Calculated properties

The reaction Si3H8(g) → Si2H5* + SiH3* (dissociative adsorption) at two neighbouring atoms of a step's edge (bare Si and bare Si) on otherwise H-covered Si(001)-2×1 with unrebonded SB steps (4.73 nm² cell) was studied in r²SCAN+rVV10 (remark: not checked against measurements), where its reactant adsorption energy (negative if bound) equals -0.47 eV and its reaction energy with the separated reactants as the zero of energy, to the product equals -2.47 eV. The etch step (*NH)3SiF + H(g) → (*NH)2SiF• + *NH2 (H• breaking the Si-N back bond, from the N side; NH in place of three of the site's O neighbours) on OH-terminated α-cristobalite SiO2(101) (4.9 single silanols/nm²) (1.63 nm² cell) was studied in HSE06-D3(BJ)//r²SCAN+rVV10 (remark: not checked against measurements), where its reactant adsorption energy before reaction (negative means binding) equals 0.03 eV and its reaction energy with the separated reactants as the zero of energy equals 0.31 eV.